First-principles data

[r²SCAN] Mg4Pt2Au (R-3m): plasma frequency = 5.59 eV, rms Fermi velocity = 7.79 ×10⁵ m/s, resistivity times mean free path = 13.0 ×10⁻¹⁶ Ω m², lowest plasma frequency = 4.71 eV, highest plasma frequency = 5.98 eV, resistivity times mean free path along best axis = 11.8 ×10⁻¹⁶ Ω m²
[r²SCAN+U] SrMn4F12 (Im-3m): plasma frequency = 2.39 eV, rms Fermi velocity = 4.50 ×10⁵ m/s, resistivity times mean free path = 39.6 ×10⁻¹⁶ Ω m², spin polarisation of current = 100 %
[r²SCAN] BaCoRhGe2 (I-4m2): plasma frequency = 2.67 eV, rms Fermi velocity = 4.75 ×10⁵ m/s, resistivity times mean free path = 34.1 ×10⁻¹⁶ Ω m², lowest plasma frequency = 2.41 eV, highest plasma frequency = 3.13 eV, resistivity times mean free path along best axis = 28.6 ×10⁻¹⁶ Ω m²
[r²SCAN] Ca2Ag5Al4 (Fmmm): plasma frequency = 4.15 eV, rms Fermi velocity = 5.91 ×10⁵ m/s, resistivity times mean free path = 18.8 ×10⁻¹⁶ Ω m², lowest plasma frequency = 3.94 eV, highest plasma frequency = 4.52 eV, resistivity times mean free path along best axis = 15.1 ×10⁻¹⁶ Ω m²
[r²SCAN] La2TiZnAs2O2 (P-4m2): plasma frequency = 1.89 eV, rms Fermi velocity = 2.34 ×10⁵ m/s, resistivity times mean free path = 33.6 ×10⁻¹⁶ Ω m², lowest plasma frequency = 0.43 eV, highest plasma frequency = 2.29 eV, resistivity times mean free path along best axis = 22.9 ×10⁻¹⁶ Ω m²
[r²SCAN] WB2 (R-3m): plasma frequency = 6.80 eV, rms Fermi velocity = 7.31 ×10⁵ m/s, resistivity times mean free path = 8.29 ×10⁻¹⁶ Ω m², lowest plasma frequency = 6.11 eV, highest plasma frequency = 8.00 eV, resistivity times mean free path along best axis = 6.56 ×10⁻¹⁶ Ω m²
[r²SCAN] Pd4Al3Si (R3): plasma frequency = 4.55 eV, rms Fermi velocity = 7.61 ×10⁵ m/s, resistivity times mean free path = 18.9 ×10⁻¹⁶ Ω m², lowest plasma frequency = 4.51 eV, highest plasma frequency = 4.63 eV, resistivity times mean free path along best axis = 18.3 ×10⁻¹⁶ Ω m²
[r²SCAN] MgCu5Au7 (Imm2): plasma frequency = 6.16 eV, rms Fermi velocity = 9.00 ×10⁵ m/s, resistivity times mean free path = 12.7 ×10⁻¹⁶ Ω m², lowest plasma frequency = 6.09 eV, highest plasma frequency = 6.28 eV, resistivity times mean free path along best axis = 12.3 ×10⁻¹⁶ Ω m²